Q: What does LAK with a full core hole on r²SCAN geometries give for an O atom (of a hydroxyl; neighbours Zn at 2.02 Å (which has 4 O), Zn at 2.12 Å (4 O), In at 2.15 Å (5 O); H at 0.978 Å; 0.98 Å from the defect) at interstitial H (charge +1; as a hydroxyl; nearest metals Zn at 2.3 Å, Zn at 2.4 Å, In at 2.6 Å, Zn at 2.7 Å and Ga at 2.9 Å) in amorphous InGaZnO4 of low density (4.75 g/cm³) (1 eV broadening, energy scale calibrated to ZnO's measured peak) (remark: not checked against measurements; a learned potential made the glass)?
A: The O K-edge absorption intensity at the top of peak 1 of 2 (as a cross section) is 1.46 Mb and the maximum cross-section σ_max of O K-edge absorption peak 2 of 2 is 1.06 Mb.